compound, space group, system, theory, remark, result, experiment
ZnSnO₃ (zinc metastannate), No. 155, "substitutional Ag impurity at the Zn site, dopant: Ag, 12.5%", PBE, -, total magnetization of the cell 1 μ_B; maximum site-projected spin moment 0.402 μ_B, -
Ti-Mn-Be-Os compound Ti₄Mn₂BeOs, No. 123, -, PBE, -, mixing energy relative to Ti₂MnOs and Ti₂MnBe in the Fm-3m structure 22.69 meV per atom, -
BaSrZrTiO6, Pmm2, -, PBE, -, ρ 5.473 g/cm^3; mean nearest-neighbour (NN) spacing 2.127 Å; unit-cell edge length a 5.755 Å; b-axis lattice constant 5.762 Å; c 4.210 Å; mean nearest-neighbour (NN) distance of barium for a coordination number of 12 2.925 Å, -
gallium aluminum oxide (GaAlO₃), -, "slab cut parallel to the (100) plane, slab thickness of about 12 Å, indexed in the ordered cell, Al atoms nearest the surface replaced with Sc", revPBE, -, E_vac − E_VBM 6.38 eV, -
gallium aluminum phosphide (GaAlP₂), No. 156, -, PBE, -, atomic volume 21.1 Å³ per atom, -
"Pb₃O₄ (lead(II,IV) oxide)", No. 135, -, PBE, doubtful, harmonic mean of the directional hole effective masses 1.012 m_0, -
cubic mercuric telluride, No. 216, -, PET-OMat-S (machine-learned potential), -, polycrystalline longitudinal elastic wave velocity v_l 2.840 km/s; transverse acoustic velocity v_T in polycrystalline form 1.547 km/s; Debye characteristic temperature from elastic data 154.1 K, "longitudinal speed of sound 2.76 km/s (298 K), Debye temperature 142.8 K (from elastic constants, limit T to 0 K)"
molybdenite (molybdenum disulphide), No. 194, "substitutional N impurity at the S site, 1 out of 16", PBE+D3(BJ), -, "unit-cell edge length a 3.137 Å; c 11.99 Å; ⟨d_NN⟩ (dopant site, 3-fold coordination) 2.001 Å; lattice volume change on a per-atom basis -1.420 %", -